Task: estimate the LDA result for 4H-SiC.
Answer: relative energy vs. the R3m polymorph 0.00 meV atom⁻¹

Q: What does HSE06@PBE give for a nanosheet of ordered In0.5Ga0.5Se?
A: The calculated VBM–CBM gap is 2.23 eV.

Task: estimate the r2SCAN+rVV10 result for La2BiAlO6 (#12).
Answer: CBM effective mass 1.10 m₀

Task: estimate the PBE result for AgAl (#59).
Answer: frequency of the lowest Γ-point optical mode (negative values denote imaginary frequencies) 90.60 1/cm

Task: estimate the MACE-MPA-0 (machine-learned potential) result for HgLu2O4 (#139).
Answer: formation enthalpy -1.95 eV atom⁻¹

Task: estimate the PBEsol result for NaCl-type CsH.
Answer: formation enthalpy -0.21 eV atom⁻¹
As measured, it has a formation enthalpy of -49.9 kJ/mol (NaCl type, 298 K).

Q: What does HSE06@PBE give for ZnSnO2 (#99) (using the CdSnO2 cell parameters)?
A: The calculated min. direct gap is 2.363 eV.

Task: estimate the WC result for a nanosheet of FeCrO4.
Answer: formation enthalpy -1.50 eV atom⁻¹

Q: What does PBE+D3(BJ) give for NbMoS2Se2 (#187)?
A: The formation enthalpy is -0.93 eV atom⁻¹.

Task: estimate the rev-vdW-DF2 result for HfSi2O6 (#21) (at p = 4 GPa) (remark: doubtful).
Answer: hole effective mass mh* harmonically averaged over directions 1.806 m₀

Q: What does PBEsol give for Pt8GeSi7 (Pm)?
A: The formation enthalpy is -0.71 eV atom⁻¹.

Task: estimate the r2SCAN+D3(BJ) result for Bi2Sb4SeTe8 (#8) ((100) plane strained biaxially by +1.5%).
Answer: distance from Sb to its farthest first-shell neighbor 3.236 Å and strain along the (100) plane normal -1.404 %